Computed values

Formula & Symmetry & Functional & Result \\
\hline
monoclinic Li4FeSi2O7 & Cc & r2SCAN+U, with HSE06's ε∞ & maximum thickness-extensional electromechanical coupling k_t² 12.6 %; piezoelectric voltage coefficient g33 along the direction of its maximum 154.8 mV m/N; maximum piezoelectric energy-harvesting FOM (e31,f)²/(ε_0ε_r) 14.2 GPa; highest piezoelectric coupling k² for thickness-shear vibration 16.0 % \\
orthorhombic MgNi4O8 & Imm2 & r2SCAN+U & calculated direct band gap 0.75 eV \\
Au5ZnGa & Cmcm & r2SCAN meta-GGA & V/N 17.3 Å³ per atom \\
Mg2CdZnS4 & I-42m & r2SCAN meta-GGA & V/N 22.4 Å³ per atom \\